Simulation summary

Crystal  Case  Functional  Remark  Minimum energy thermochemically required for the reaction at 0 K [eV]
electron-attachment-induced fragmentation of vapor-phase TaO2Cl into TaO2⁻ and neutral Cl  -  r²SCAN-D4//ωB97X-D3(BJ)  not checked against measurements  2.66
electron-impact fragmentation of SiHBr2I gas into the cation SiHBrI⁺ and the atomic anion Br⁻  -  r²SCAN-D4//ωB97X-D3(BJ)  not checked against measurements  8.00
gas-phase dissociative ionization e⁻ + TiCl3(NMe2) → TiCl3⁺ + NMe2 + 2 e⁻  -  r²SCAN-D4//ωB97X-D3(BJ)  not checked against measurements  11.85
gas-phase dissociative ionization e⁻ + GaH3(OMe2) → GaH2(OMe2) + H⁺ + 2 e⁻  -  B2GP-PLYP-D3(BJ)//ωB97X-D3(BJ)  not checked against measurements  17.04
the gas-phase ion-pair formation e⁻ + FeCpMe(CO) → FeCp(CO)⁺ + CH3⁻ + e⁻  -  ωB97M-V//ωB97X-D3(BJ)  not checked against measurements; a ground state's spin is unsure  8.77
Al(NiPr2) + Cl⁻ channel of DEA to gaseous AlCl(NiPr2)  -  r²SCAN-D4//ωB97X-D3(BJ)  not checked against measurements  0.04
gas-phase dissociative electron attachment e⁻ + BMeI → BI⁻ + CH3  -  r²SCAN-D4//ωB97X-D3(BJ)  not checked against measurements  2.38
MoF3 + O⁻ channel of DEA to gaseous MoOF3  -  r²SCAN-D4//ωB97X-D3(BJ)  not checked against measurements  4.77
gas-phase dissociative ionization e⁻ + Sc(MeCp)2 → Sc(MeCp) + MeCp⁺ + 2 e⁻  -  r²SCAN-D4//ωB97X-D3(BJ)  not checked against measurements; a ground state's spin is unsure  12.08
dissociative (e,2e) ionization of gas-phase SiF(NH2)2 to NH2⁺ and neutral SiF(NH2)  -  B2GP-PLYP-D3(BJ)//ωB97X-D3(BJ)  not checked against measurements  13.59
gas-phase dissociative ionization e⁻ + 1,3-C4H6 → CH2CHCCH2⁺ + H + 2 e⁻  parent molecule: 1,3-butadiene  B2GP-PLYP-D3(BJ)//ωB97X-D3(BJ)  this method's mean absolute error is over its lab check's limit  11.62
gas-phase dissociative ionization e⁻ + BCl2(NHMe) → BCl2⁺ + NHMe + 2 e⁻  -  ωB97M-V//ωB97X-D3(BJ)  not checked against measurements  12.88
the gas-phase ion-pair formation e⁻ + Ga(MeCp)Me → Ga(MeCp)⁺ + CH3⁻ + e⁻  -  B2GP-PLYP-D3(BJ)//ωB97X-D3(BJ)  not checked against measurements  8.17
gas-phase dissociative electron attachment e⁻ + Ni(iPr-amd) → Ni⁻ + iPr-amd  iPr-amd: N,N'-diisopropylacetamidinato  ωB97M-V//ωB97X-D3(BJ)  not checked against measurements  2.24
the gas-phase dissociative ionization e⁻ + Fe(CO)3(SMe2) → Fe(CO)3 + Me2S⁺ + 2 e⁻  -  r²SCAN-D4//ωB97X-D3(BJ)  not checked against measurements; a ground state's spin is unsure  9.78
the gas-phase ion-pair formation e⁻ + AsOCl2 → AsCl2⁺ + O⁻ + e⁻  -  B2GP-PLYP-D3(BJ)//ωB97X-D3(BJ)  not checked against measurements  10.36
MnOF + O⁻ channel of DEA to gaseous MnO2F  -  r²SCAN-D4//ωB97X-D3(BJ)  not checked against measurements; a ground state's spin is unsure  3.24
gas-phase dissociative electron attachment e⁻ + CuH(acac) → CuH + acac⁻  acac: acetylacetonato  PBE0-D3(BJ)//ωB97X-D3(BJ)  not checked against measurements  -0.06
gas-phase electron-impact dissociative ionization e + MoO2I → MoO2⁺ + I + 2e  -  B2GP-PLYP-D3(BJ)//ωB97X-D3(BJ)  not checked against measurements; spin-contaminated  11.99
gas-phase dissociative electron attachment e⁻ + Ni(EtCp)2 → Ni(EtCp) + EtCp⁻  -  r²SCAN-D4//ωB97X-D3(BJ)  not checked against measurements  2.24
the gas-phase dissociative ionization e⁻ + SbBr → Sb + Br⁺ + 2 e⁻  -  r²SCAN-D4//ωB97X-D3(BJ)  not checked against measurements  14.57
gas-phase dissociative electron attachment e⁻ + In(OMe)3 → In(OMe)2⁻ + OCH3  -  CCSD(T)//ωB97X-D3(BJ)  not checked against measurements  0.34
the gas-phase ion-pair formation e⁻ + InCl(NH3) → In(NH3)⁺ + Cl⁻ + e⁻  -  r²SCAN-D4//ωB97X-D3(BJ)  not checked against measurements  6.04
electron-impact fragmentation of IrOF3 gas into the cation IrF3⁺ and the atomic anion O⁻  -  ωB97M-V//ωB97X-D3(BJ)  not checked against measurements; unsure, as CCSD(T) disagrees; includes a large, rough spin-orbit shift; a ground state's spin is unsure  13.07
dissociative electron capture by gaseous TiCl3(NC4H8) to form the TiCl3⁻ anion and neutral NC4H8  ligand: pyrrolidino  PBE0-D3(BJ)//ωB97X-D3(BJ)  not checked against measurements  0.95
the gas-phase dissociative electron attachment e⁻ + CF3CHO → CF3⁻ + HCO  parent molecule: trifluoroacetaldehyde  ωB97M-V//ωB97X-D3(BJ)  not checked against measurements  1.72
gas-phase dissociative ionization e⁻ + MoO2Cl(OMe) → MoO2(OMe)⁺ + Cl + 2 e⁻  -  B2GP-PLYP-D3(BJ)//ωB97X-D3(BJ)  not checked against measurements  12.74
the gas-phase ion-pair formation e⁻ + Cd(OH) → Cd⁺ + OH⁻ + e⁻  -  PBE0-D3(BJ)//ωB97X-D3(BJ)  not checked against measurements  8.55
electron-induced loss of a singly charged bromine cation from gas-phase PFBr2 leaving neutral PFBr and 2 free electrons  -  r²SCAN-D4//ωB97X-D3(BJ)  not checked against measurements  14.61
the gas-phase dissociative electron attachment e⁻ + Sn(allyl)Cl3 → Sn(allyl)Cl2 + Cl⁻  -  ωB97M-V//ωB97X-D3(BJ)  not checked against measurements  0.06
the gas-phase dissociative ionization e⁻ + Y(SiH3)3 → Y(SiH3)2 + SiH3⁺ + 2 e⁻  -  CCSD(T)//ωB97X-D3(BJ)  not checked against measurements  10.61
the gas-phase dissociative ionization e⁻ + RuClBr2 → RuBr2 + Cl⁺ + 2 e⁻  -  r²SCAN-D4//ωB97X-D3(BJ)  not checked against measurements  15.92